First-principles data

| crystal | space group | system | theory | remark | result |
|---|---|---|---|---|---|
| Ba3In2O6 | I4/mmm | -2.4% biaxial strain in the (100) plane | GGA-PBE | - | directional harmonic mean hole mass ⟨1/m_h*⟩⁻¹ 1.082 mₑ; strain energy E_s 7.343 meV atom⁻¹; mean in-plane stress (negative in compression) -2.950 GPa |
| Cs3BrI2 | C2/m, #12 | under an applied pressure of 1.5 GPa | GGA-PBEsol | doubtful | directional harmonic mean hole mass ⟨1/m_h*⟩⁻¹ 0.932 mₑ |
| ScAlO3 | I4/mcm | - | GGA-PBE | doubtful | directional harmonic mean hole mass ⟨1/m_h*⟩⁻¹ 1.113 mₑ |
| wurtzite aluminum nitride | P63mc, #186 | (10-10)-plane biaxial strain: +1%, cell clamped out of plane | GGA-PBE | - | directional harmonic mean hole mass ⟨1/m_h*⟩⁻¹ 0.645 mₑ; strain energy E_s 2.904 meV atom⁻¹; mean in-plane stress (negative in compression) 4.458 GPa |
| rhombohedral barium titanium oxide | - | - | GLLB-SC | doubtful | directional harmonic mean hole mass ⟨1/m_h*⟩⁻¹ 1.437 mₑ |
| Mo3WO12 | - | two-dimensional (2D) nanosheet, both in-plane lattice constants changed by -1% | r²SCAN | - | directional harmonic mean hole mass ⟨1/m_h*⟩⁻¹ 1.155 mₑ; strain energy E_s 1.903 meV atom⁻¹; mean in-plane stress (σ_xx + σ_yy)/2 (negative in compression) -2.262 N/m |
| monoclinic lanthanum tantalate | P21/c, #14 | +0.5% uniaxial deformation along [010] | DFT-LDA | - | directional harmonic mean hole mass ⟨1/m_h*⟩⁻¹ 1.800 mₑ; strain energy E_s 0.184 meV atom⁻¹; longitudinal stress in uniaxial tension (+) or compression (−) 1.016 GPa |
| WO2Cl2 | Pmc21 | -2% uniaxial strain along [100] | DFT-LDA | doubtful | directional harmonic mean hole mass ⟨1/m_h*⟩⁻¹ 1.650 mₑ |
| h-boron nitride | P63/mmc, #194 | +2% uniaxial deformation along [0001] | r2SCAN+rVV10 | doubtful | directional harmonic mean hole mass ⟨1/m_h*⟩⁻¹ 1.048 mₑ |
| Ti2YKO6 | P4/mmm, #123 | fixed KYHf2O6 cell | WC | - | directional harmonic mean hole mass ⟨1/m_h*⟩⁻¹ 1.522 mₑ |
| TiHfSn2O6 | Amm2, #38 | -2.4% uniaxial deformation along [001] | revPBE | - | directional harmonic mean hole mass ⟨1/m_h*⟩⁻¹ 0.484 mₑ |
| ScGaAl2O6 | R3 | +1.2% biaxial strain in the (10-10) plane | DFT-LDA | doubtful | directional harmonic mean hole mass ⟨1/m_h*⟩⁻¹ 1.814 mₑ |
| Ge3Si5 | Cm, #8 | +2% uniaxial deformation along [100] | GGA-PBEsol | - | directional harmonic mean hole mass ⟨1/m_h*⟩⁻¹ 0.166 mₑ; strain energy E_s 3.897 meV atom⁻¹; longitudinal stress in uniaxial tension (+) or compression (−) 3.089 GPa |
| SiSn | R3m, #160 | (0001)-plane biaxial strain: -3%, cell clamped out of plane | GGA-PBEsol | - | directional harmonic mean hole mass ⟨1/m_h*⟩⁻¹ 0.138 mₑ; strain energy E_s 25.56 meV atom⁻¹; mean in-plane stress (negative in compression) -5.397 GPa |
| PtNa2O3 | Fddd, #70 | -3% equibiaxial strain in (001) | WC | - | directional harmonic mean hole mass ⟨1/m_h*⟩⁻¹ 1.934 mₑ |
| BZO | I4/mcm, #140 | - | DFT-LDA | doubtful | directional harmonic mean hole mass ⟨1/m_h*⟩⁻¹ 1.254 mₑ |
| Sc2GeSb2Se7 | P-3m1, #164 | - | DFT-LDA | doubtful | directional harmonic mean hole mass ⟨1/m_h*⟩⁻¹ 0.746 mₑ |
| NaCuMgTe2 | P-4m2 | - | GGA-PBEsol | - | directional harmonic mean hole mass ⟨1/m_h*⟩⁻¹ 0.346 mₑ; second-order elastic constant C11 67.70 GPa; second-order elastic constant C12 19.28 GPa; second-order elastic constant C13 28.25 GPa; second-order elastic constant C33 65.98 GPa |
| YRbCs2F6 | Fm-3m, #225 | - | r²SCAN | doubtful | directional harmonic mean hole mass ⟨1/m_h*⟩⁻¹ 2.112 mₑ |
| BiTiLaO6 | P312, #149 | - | GGA-PBE | doubtful | directional harmonic mean hole mass ⟨1/m_h*⟩⁻¹ 4.356 mₑ |
| Cr4S3Se3 | R3 | -0.8% uniaxial strain along [0001] | GGA-PBEsol | doubtful: the gap is so narrow that the bands may be inverted | directional harmonic mean hole mass ⟨1/m_h*⟩⁻¹ 0.334 mₑ |
| Al8Se5S3 | Pm, #6 | - | PBE+D3(BJ) | - | directional harmonic mean hole mass ⟨1/m_h*⟩⁻¹ 0.487 mₑ |
| GeSi3C4 | Cm, #8 | - | GGA-PBEsol | - | directional harmonic mean hole mass ⟨1/m_h*⟩⁻¹ 0.660 mₑ |
| Hf2LaKO6 | Pmm2, #25 | - | GGA-PBE | doubtful | directional harmonic mean hole mass ⟨1/m_h*⟩⁻¹ 1.579 mₑ |